First-principles data

According to r2SCAN+D4, AlAsGa$_{2}$InP$_{3}$ in Cm, monoclinic (remark: doubtful: it includes the strain energy of another functional's geometry) has a ΔE$_{mix}$ vs. P$\bar{4}$2m InGa$_{2}$AlP$_{4}$ and P$\bar{4}$2m InGa$_{2}$AlAs$_{4}$ of 5.269 meV atom⁻¹.
According to r2SCAN+D4, AlAs$_{3}$Ga$_{2}$InP in Cm, monoclinic (remark: doubtful: it includes the strain energy of another functional's geometry) has a ΔE$_{mix}$ vs. P$\bar{4}$2m InGa$_{2}$AlP$_{4}$ and P$\bar{4}$2m InGa$_{2}$AlAs$_{4}$ of 5.017 meV atom⁻¹.
At the HSE06 level, AlAs$_{2}$Ga$_{2}$InP$_{2}$ in P2, monoclinic (remark: doubtful: it includes the strain energy of another functional's geometry) shows a ΔE$_{mix}$ vs. P$\bar{4}$2m InGa$_{2}$AlP$_{4}$ and P$\bar{4}$2m InGa$_{2}$AlAs$_{4}$ of 7.312 meV atom⁻¹.